Computed values

Calculations on the transition state for diffusion of B into the W(100) surface (1.2 B atoms/nm², between its most stable site on the surface and that up to 2.15 Å deep) with rev-vdW-DF2 (remark: the saddle leads to a state with a displaced host atom) yield a signed vertical distance of B above the clean slab's top atoms of 0.31 Å, a shortest B–W distance of 2.18 Å and a net charge on boron (Bader partitioning) of -0.72 e.